Calculated properties

compound & space group & system & method & remark & result \\
\hline
Pt$_{2}$Ta$_{2}$ZrSe$_{10}$ & P3m1 & - & r2SCAN+D3(BJ) & - & DOS near E$_{F}$ (about ±0.4 eV) 0.288 states/eV per atom \\
CuPdSc & Cmcm & neutral Pd antisite on the Cu site (PdCu), vs. pure elements, 36 atoms/cell & GGA-PBEsol & - & defect formation enthalpy ΔH$_{f}$ -0.75 eV \\
SnPS$_{3}$ & R$\bar{3}$ & 2D form, 1-layer slab & r2SCAN+rVV10 & - & cleavage energy 0.23 J m-2 \\
Pd$_{2}$Te$_{3}$ & R$\bar{3}$m & neutral Pd vacancy (VPd), 35-atom cell, Te-rich growth conditions & PET-OMat-S (machine-learned potential) & - & defect formation enthalpy ΔH$_{f}$ 0.06 eV \\
Ba2GaAsP & Pmmn & neutral Ga-on-As antisite, 30-atom cell, from the pure elements & WC & doubtful: it includes the strain energy of another functional's geometry & defect formation enthalpy ΔH$_{f}$ 1.99 eV \\
TaMoN2 & P-3m1 & - & GGA-PBEsol & - & elastic Debye temperature θ$_{D}$ 654.9 K \\
V$_{3}$B$_{2}$ & P4/mbm & substitutional In impurity at the vanadium site (In$_{V}$) (6-fold site), site fraction 1/18 & MS1 & doubtful: it includes the strain energy of another functional's geometry & energy of substitution 4.87 eV \\
Sc2CoGa & - & (110) film, about 9 Å thick, with Al for the outermost Ga & GGA-PBEsol & - & work function φ 3.65 eV \\